Hf3C (space group Immm, no. 71) was studied in MACE-MPA-0 (machine-learned potential), where its lowest optical phonon frequency at Γ (imaginary shown as negative) equals 91.69 1/cm.

ScZr4 (space group I4/m, no. 87) was studied in DFT-PBEsol, where its lowest optical phonon frequency at Γ (imaginary shown as negative) equals 101.6 1/cm, its ρab (phonon-limited, 300 K) equals 61.27 uOhm cm, its phonon resistivity ρph parallel to c at T = 300 K equals 60.31 uOhm cm, its λe-ph equals 1.103 and its conduction-electron mean free path at 300 K equals 1.614 nm.

Within DFT-r2SCAN, Sr2RuRhFe2Si4 (space group C222, no. 21) is found to have a lowest optical phonon frequency at Γ (imaginary shown as negative) of 122.7 1/cm.

Ag2CdSiSe3Te (space group Cm, no. 8) was studied in PET-OMAD-S (machine-learned potential), where its lowest optical phonon frequency at Γ (imaginary shown as negative) equals 30.17 1/cm.

Within r2SCAN+D3(BJ), Bi4Se3 (space group R-3m) is found to have a lowest optical phonon frequency at Γ (imaginary shown as negative) of 14.03 1/cm.

anti-ThCr2Si2-type La2BiO2 was studied in HSE12s, where its lowest optical phonon frequency at Γ (imaginary shown as negative) equals 57.11 1/cm.

Within DFT-PBEsol, TiV (space group P21/m) is found to have a lowest optical phonon frequency at Γ (imaginary shown as negative) of 110.8 1/cm.

BaPtWO6 (space group P312, no. 149) was studied in DFT-r2SCAN, where its lowest optical phonon frequency at Γ (imaginary shown as negative) equals 81.58 1/cm, its average high-frequency dielectric constant equals 4.716, its polarization-averaged long-wavelength refractive index equals 2.172 and its linear birefringence (e-ray index minus o-ray index) equals -0.512.

Within DFT-PBEsol, Mg2STe (space group I-42d, no. 122) is found to have a lowest optical phonon frequency at Γ (imaginary shown as negative) of 63.41 1/cm, a κl,avg (300 K) of 6.390 W m-1 K-1, a κL (⊥ c, 300 K) of 6.482 W m-1 K-1, a κph ∥ c at 300 K of 6.207 W m-1 K-1 and an isotopically pure lattice thermal conductivity κ_pure at 300 K, averaged over x, y and z of 6.595 W m-1 K-1.

Within DFT-PBEsol, MgCd3Te4 (space group P-4m2, no. 115) is found to have a lowest optical phonon frequency at Γ (imaginary shown as negative) of 31.82 1/cm.

Within HISS, Ba2FeO3 (space group Immm) (remark: doubtful: it relaxed to a cell whose proportions differ from the given one's by over 8%) is found to have a lowest optical phonon frequency at Γ (imaginary shown as negative) of 88.15 1/cm.

MgAl2TiO6 (space group R3, no. 146) was studied in DFT-r2SCAN, where its lowest optical phonon frequency at Γ (imaginary shown as negative) equals 248.9 1/cm.

Within PET-OMat-S (machine-learned potential), LaSc2Al3 (space group P4/mmm, no. 123) is found to have a lowest optical phonon frequency at Γ (imaginary shown as negative) of 95.62 1/cm.

chalcopyrite zinc tin arsenide (space group I-42d, no. 122) was studied in PET-MAD-S 1.6 (machine-learned potential), where its lowest optical phonon frequency at Γ (imaginary shown as negative) equals 71.85 1/cm.

Zr3Pd4As4 (space group I-42m, no. 121) (with the lattice vectors of Zr3Pd4Sb4) was studied in PET-OMAD-S (machine-learned potential), where its lowest optical phonon frequency at Γ (imaginary shown as negative) equals 68.84 1/cm.

FeCu4S4 (space group I-42m, no. 121) was studied in DFT-PBEsol, where its lowest optical phonon frequency at Γ (imaginary shown as negative) equals 83.64 1/cm.

Within DFT-PBEsol, ScMoFe4 (space group F-43m, no. 216) is found to have a lowest optical phonon frequency at Γ (imaginary shown as negative) of 118.7 1/cm.

Within DFT-r2SCAN, Al4AsSb3 (space group P3m1, no. 156) is found to have a lowest optical phonon frequency at Γ (imaginary shown as negative) of 44.53 1/cm, a κl,avg (300 K) of 34.33 W m-1 K-1, a κL (⊥ c, 300 K) of 37.52 W m-1 K-1, a κph ∥ c at 300 K of 27.94 W m-1 K-1 and an isotopically pure lattice thermal conductivity κ_pure at 300 K, averaged over x, y and z of 35.21 W m-1 K-1.

Within DFT-r2SCAN, Zr4GaN3 (space group Pm-3m) is found to have a lowest optical phonon frequency at Γ (imaginary shown as negative) of 117.0 1/cm.

Within PET-OMAD-S (machine-learned potential), PbGeSi4 (space group P3m1, no. 156) is found to have a lowest optical phonon frequency at Γ (imaginary shown as negative) of 39.07 1/cm, a κl,avg (300 K) of 16.34 W m-1 K-1, a κL (⊥ c, 300 K) of 20.40 W m-1 K-1, a κph ∥ c at 300 K of 8.235 W m-1 K-1 and an isotopically pure lattice thermal conductivity κ_pure at 300 K, averaged over x, y and z of 17.32 W m-1 K-1.

Na2BiInTe4 (space group P2/m) was studied in SevenNet-0 (machine-learned potential), where its lowest optical phonon frequency at Γ (imaginary shown as negative) equals 30.84 1/cm.

titanium(IV) sulfide (space group P21/c, no. 14) was studied in DFT-PBEsol, where its lowest optical phonon frequency at Γ (imaginary shown as negative) equals 84.26 1/cm.

LaYMn2Co2P4 (space group C222, no. 21) was studied in DFT-PBEsol, where its lowest optical phonon frequency at Γ (imaginary shown as negative) equals 125.0 1/cm.

Within DFT-PBEsol, InVO2 (space group R-3m) (+3% shear strain between [0001] and [1-100]) is found to have a lowest optical phonon frequency at Γ (imaginary shown as negative) of 51.09 1/cm.

dirubidium tetrachlorochromate (space group I4/mmm, no. 139) was studied in HISS, where its lowest optical phonon frequency at Γ (imaginary shown as negative) equals 48.34 1/cm.

Within SevenNet-0 (machine-learned potential), Ta2AsP (space group Imm2, no. 44) is found to have a lowest optical phonon frequency at Γ (imaginary shown as negative) of 94.40 1/cm.

Within DFT-HSE06, Cd3ZnTe4 (space group Amm2, no. 38) (under uniaxial strain of +1.5% in the [100] direction) is found to have a lowest optical phonon frequency at Γ (imaginary shown as negative) of 32.27 1/cm.

Zn2GeSiN4 (space group I-4, no. 82) was studied in DFT-PBEsol, where its lowest optical phonon frequency at Γ (imaginary shown as negative) equals 172.2 1/cm, its average high-frequency dielectric constant equals 5.637, its polarization-averaged long-wavelength refractive index equals 2.374 and its linear birefringence (e-ray index minus o-ray index) equals -0.007.

Within DFT-HSE06, IrAl2 (space group P-62m) is found to have a lowest optical phonon frequency at Γ (imaginary shown as negative) of 98.56 1/cm.

Within DFT (LDA), zinc telluride (space group P6422, no. 181) (-2.4% (11-20) biaxial strain) is found to have a lowest optical phonon frequency at Γ (imaginary shown as negative) of 42.33 1/cm.

CaAu2AgZn2 (space group P-3m1) (-3% biaxial strain in the (0001) plane) was studied in DFT-HSE06, where its lowest optical phonon frequency at Γ (imaginary shown as negative) equals 59.65 1/cm.

Within DFT-PBEsol, Y2PdAg (space group P4/mmm, no. 123) (-2% (110) biaxial strain) is found to have a lowest optical phonon frequency at Γ (imaginary shown as negative) of 79.66 1/cm.